Relaxed structures from a DFT study of interstitial O at the coherent interface of C54 TiSi2(001) with O-terminated α-quartz SiO2(0001)

They can include metastable forms and reference structures, such as a clean host or a free molecule. Learned potentials proposed many of the starting structures, and made any amorphous part.

A slab (O37Si53Ti19), relaxed in r2SCAN with the first 18 atoms held:
109
Lattice="7.1153 4.1324 0 -7.1577 4.1324 0 0 0 37.04" pbc="T T F"
Si -4.676 4.954 15.169
Si 0.068 4.98 15.175
Si 4.831 4.99 15.181
O -5.15 3.595 15.866
O -0.385 3.609 15.864
O 4.371 3.619 15.863
O 2.377 1.972 16.343
O -2.396 1.996 16.363
O -0.05 6.122 16.351
Ti -0.74 3.095 17.642
Ti 4.021 3.1 17.641
Ti 1.616 7.224 17.646
Si -3.191 1.908 17.869
Si 1.578 1.91 17.852
Si -0.834 6.043 17.862
Si -0.539 0.388 18.054
Si -2.941 4.523 18.057
Si 1.821 4.516 18.051
O -0.459 1.627 6.486
O -2.864 5.768 6.492
O 1.909 5.769 6.487
O -0.681 2.888 7.469
O 4.08 2.896 7.477
O 1.687 7.029 7.472
Si -0.055 1.504 8.046
Si 2.309 5.642 8.048
Si -2.456 5.641 8.05
O 1.453 1.465 8.557
O -0.947 5.593 8.557
O 3.815 5.597 8.564
O -0.905 0.633 9.107
O -3.308 4.774 9.113
O 1.453 4.772 9.105
Si -4.786 4.985 9.725
Si -0.023 4.981 9.721
Si 4.736 4.978 9.726
O -5.322 3.573 10.293
O -0.553 3.565 10.285
O 4.199 3.567 10.295
O -2.348 1.848 10.998
O 2.395 1.857 10.996
O 0.001 5.983 10.993
Si -1.418 3.039 11.551
Si 3.328 3.042 11.558
Si 0.926 7.174 11.555
O 0.027 0.054 12.186
O -2.357 4.19 12.173
O 2.397 4.194 12.188
O -0.422 2.546 12.727
O 4.317 2.539 12.734
O 1.922 6.68 12.73
Si 0.103 1.163 13.361
Si -2.299 5.29 13.355
Si 2.457 5.301 13.365
O 1.61 1.321 13.904
O -0.797 5.473 13.904
O 3.959 5.485 13.915
O -3.164 4.827 14.639
O 1.583 4.857 14.648
O -0.771 0.734 14.65
Ti -4.346 5.245 20.007
Ti 0.416 5.241 20.005
Ti 5.173 5.242 20.007
Si -4.339 2.509 20.06
Si 0.425 2.505 20.058
Si -1.96 3.82 20.087
Si 2.795 3.815 20.087
Si -1.978 6.64 20.061
Si 0.393 7.948 20.087
Ti 0.437 1.106 22.204
Si -1.916 2.488 22.191
Si 2.839 2.493 22.208
Si 0.393 3.846 22.183
Si 5.141 3.847 22.176
Si -4.378 3.851 22.178
Ti -1.969 5.24 22.209
Ti 2.789 5.241 22.2
Si 0.448 6.618 22.199
Si -0.799 1.775 24.317
Ti -3.152 3.172 24.312
Si -5.499 4.564 24.336
Si -0.737 4.572 24.323
Si 4.016 4.569 24.321
Si -3.195 5.907 24.334
Si 1.563 5.903 24.339
Ti -0.788 7.3 24.323
Ti 1.607 3.17 24.352
Si -0.761 0.444 26.437
Ti -0.781 3.175 26.448
Si 3.936 5.9 26.438
Si 1.61 1.765 26.503
Ti 3.973 3.172 26.466
Si -3.146 4.546 26.47
Si 1.64 4.58 26.515
Si -0.805 5.912 26.463
Ti 1.602 7.295 26.48
Si 0.39 2.466 28.52
Si -2.079 3.883 28.531
Si -1.914 6.528 28.53
Si 0.253 7.909 28.549
Si 2.839 3.992 28.598
Si -4.219 2.465 28.661
Ti -4.384 5.21 28.689
Ti 0.412 5.233 28.711
Ti 5.206 5.233 28.774
Si 1.575 3.235 30.387
Si 1.516 7.272 30.451
O -1.584 1.083 30.607
Ti 0.221 1.103 30.64
